First-principles data

Ta3VBC3 [Cmcm] by PBEsol → formation energy -0.7 eV per atom
La2AsTe [R-3m] by PBEsol → square-wire resistivity ρ (w = 8 nm, T = 300 K) 48.5 micro-ohm cm
LiTmO2 [P21/c] by r²SCAN → optical permittivity ε_opt 3.47, minimum optical vibrational frequency 74 cm-1, maximum zone-center phonon frequency with LO-TO splitting 706 cm-1, frequency of Li vibrating in phase with its periodic images 378 cm-1
AgAuBr2 [C2/m] by vdW-DF-cx → cell volume per atom 27 Å3/atom